crystal  symmetry  system  method  remark  mean density of states in a window of roughly ±0.2 eV centred on E_F [states/eV per atom]
BaPd5Ga2  Immm  (010) surface, 10.6 Å film  HSEsol  doubtful  0.271
TiCu2Ga(110) slab  #225  8.4 Å thick film  r²SCAN+D3(BJ)-ATM  -  0.539
Ba2SrPd(010) slab  #71  12.1 Å thick film  HSE  -  0.773
Ag4Zn2Ga5(001) slab  #12  18.9 Å thick film  GGA-PBEsol  -  0.329
Rh3Cu(11-20) slab  #166  4.0 Å thick film  BEEF-vdW  -  1.913
Nb3S4  #164  freestanding sheet, 1-layer slab  HSE06+D3(BJ)  -  0.232
RuRh2Pd  R-3m  (11-20) surface, 4.0 Å film  r²SCAN  -  1.711
Hf3TiBi2P2(11-20) slab  #156  7.5 Å thick film  r²SCAN  -  0.602
Hf2Te3(010) slab  #11  9.7 Å thick film  r²SCAN  -  0.382
ZrCu2Ga(110) slab  #225  4.3 Å thick film  r²SCAN+SOC  -  0.768
Au3In5Sn  -  thin (010)-oriented layer, ≈14-Å-thick layer, film plane {110} in the underlying cubic frame  DFT-LDA  -  0.388
AuSn4Sb(001) slab  #15  8.8 Å thick film  GGA-PBEsol  -  0.522